Calculations on orthorhombic lithium indium chloride (LiInCl2) (Ima2, no. 46) with r2SCAN+rVV10 yield a heat of formation of -1.5 eV per atom.
With r2SCAN+rVV10, we obtain for rhombohedral cerium silver telluride (CeAg3Te3) (R-3, no. 148) a heat of formation of -0.7 eV per atom.
Calculations on Sr5Al5Si (P-6m2) with DFT-r2SCAN yield a heat of formation of -0.3 eV per atom.
Calculations on orthorhombic NiTl2I2Cl2 (Fmmm, no. 69) with r2SCAN+U+rVV10 yield a heat of formation of -0.7 eV per atom.
Calculations on orthorhombic LaPdCd2 intermetallic (Cmcm, no. 63) with DFT-r2SCAN yield a heat of formation of -0.6 eV per atom.
Calculations on rhombohedral Sc3MnFe8 intermetallic (R3m, no. 160) with DFT-r2SCAN yield a heat of formation of -0.1 eV per atom.
With DFT-r2SCAN, we obtain for monoclinic P2I2O9 (Cc, no. 9) a heat of formation of -1.3 eV per atom.
Calculations on monoclinic Pd4BBi (C2/c, no. 15) with DFT-r2SCAN yield a heat of formation of -0.2 eV per atom.
Calculations on hexagonal indium tungsten oxide (InW3O9) (P6mm, no. 183) with r2SCAN+U yield a heat of formation of -2.1 eV per atom.
Calculations on triclinic PbMo2O11Se2 (P-1, no. 2) with r2SCAN+rVV10 yield a heat of formation of -1.6 eV per atom.
Calculations on Sc2WRu5Si2 (P4/mbm) with DFT-r2SCAN yield a heat of formation of -0.6 eV per atom.
With DFT-r2SCAN, we obtain for orthorhombic Ca2ZnIn3 intermetallic (Pmm2, no. 25) a heat of formation of -0.5 eV per atom.
With r2SCAN+rVV10, we obtain for tetragonal Ca4SbAs2 (I-42d, no. 122) a heat of formation of -1.3 eV per atom.
With DFT-r2SCAN, we obtain for trigonal barium silver phosphide (Ba6AgP) (P-31c, no. 163) a heat of formation of -0.4 eV per atom.
Calculations on hexagonal zirconium tin silicide (Zr6Sn2Si) (P-62m, no. 189) with DFT-r2SCAN yield a heat of formation of -0.7 eV per atom.
With DFT-r2SCAN, we obtain for rhombohedral titanium palladium nitride (Ti2PdN) (R3m, no. 160) a heat of formation of -1.2 eV per atom.